crystal; symmetry; method; result
HoPt2; Fd-3m; DFT-r2SCAN; zz component of the Ho electric-field-gradient tensor in its principal axis system 0.00 ×10²¹ V/m²
Sr2Pd4In3Bi; P-4m2; DFT-r2SCAN; "zz component of the Sr electric-field-gradient tensor in its principal axis system -1.09 ×10²¹ V/m²; η of the EFG at Sr 0.04; size of the Sr NMR quadrupolar coupling CQ 8.07 MHz; highest pure quadrupole resonance frequency of strontium 1.35 MHz; zz component of the Bi electric-field-gradient tensor in its principal axis system -29.3 ×10²¹ V/m²; η of the EFG at Bi 0.00"